When trigonal MgCdZn8O10 (P3m1) (+1% [1-100] uniaxial strain) is calculated with MACE-MPA-0 (machine-learned potential), the atomic volume is 12.8 Å3/atom. We ran DFT (LDA) on trigonal GeC (P3m1) and found that its Debye temperature from elastic constants is 764.0 K.